DFT results

crystal, space group, system, functional, result
neptunium silicide (NpSi), No. 63, -, DFT-HSE06, calculated bandgap 0.00 eV
Au3Cu intermetallic, -, "slab model of the (0001) surface, thickness ≈ 12 Å, indexed as {0001} in the underlying hexagonal cell, Pd substituted for the outermost Au", vdW-DF-cx, calculated bandgap 0.00 eV
rhombohedral BaBiO3, -, "Mg on the Bi site (Mg_Bi) (site 1 of 2), 1 of 6 replaced", DFT-HSE06, substitutional energy -2.57 eV
Mg3S2Se, No. 9, "neutral vacant S site (Va_S) (site 1 of 2), 72-atom cell, μi = μi(pure element)", DFT-r2SCAN, E_form 4.83 eV
GaSi2P, I-42d, -, DFT-HSE06, elastic stiffness constant C44 74.97 GPa; Poisson's ratio from the Hill-averaged bulk and shear moduli 0.215; Vickers hardness predicted by an empirical model 9.343 GPa; longitudinal sound speed in the polycrystalline material 7.232 km/s; transverse acoustic velocity vT in polycrystalline form 4.358 km/s; elastic Debye temperature θD 528.7 K
TiPd5Sb, P4/mmm, "neutral Pd vacancy (10-fold site), 28-atom cell, from the pure elements", PET-OMAD-S (machine-learned potential), E_form 1.81 eV
HfSnS2Te2, No. 8, -, HSE12s, density of states within about 0.4 eV of the Fermi energy 0.208 states/eV per atom
Cs2RuCl4Br2, I4/mmm, -, DFT-r2SCAN, average volume per atom 31.8 Å³/atom